DFT results

Formula & Case & Method & Remark & Quadrupole coupling C_Q of ⁷¹Ga [MHz] & Field-gradient asymmetry η \\
\hline
amorphous InGaZnO4 of low density (5.53 g/cm³) & Ga atom (bonded to 4 O; 2.79 Å from the defect) at an O vacancy holding one H (charge -1; as H on metal; the missing O was bonded to 1 In, 1 Ga and 1 Zn; nearest metals Ga at 1.8 Å, Zn at 1.9 Å, In at 2.6 Å, Ga at 2.8 Å and Ga at 3.4 Å) & r2SCAN & such values missed their lab check; a learned potential made the glass; metals trap two of the electrons, and in HSE06 such forms are almost never as stable as charge +1 & -16.1 & 0.51 \\